r²SCAN gives an In atom (bonded to 5 O; to 6 O without the defect; 2.37 Å from the defect) at an O vacancy holding one H (charge -1; as H on metal; the missing O was bonded to 2 Ga and 1 Zn; nearest metals In at 2.0 Å, In at 2.1 Å, In at 2.4 Å, Ga at 2.8 Å and Ga at 3.5 Å) in amorphous InGaZnO$_{4}$ (remark: such values missed their lab check, which had only other elements; a learned potential made the glass; it may ionize in a larger cell; metals trap two of the electrons, and in HSE06 such forms are almost never as stable as charge +1) a quadrupole coupling constant C_Q of ¹¹⁵In of -346 MHz and an asymmetry η$_{Q}$ of the quadrupole coupling tensor of 0.29.